We ran r2SCAN+rVV10 on a surface Co atom (bonded to 9 Co, and to O of the adsorbate; 0.2 Å above the adsorbate-free surface's top heavy atom) beside intact adsorbed iPrOH on Co(0001) (clean surface) (adsorbed at an areal density of 1.19/nm²) and found that its shortest bond length Co-Co is 2.48 Å, its longest bond length Co-Co is 2.50 Å and its bond length Co-O (to the adsorbate) is 2.14 Å.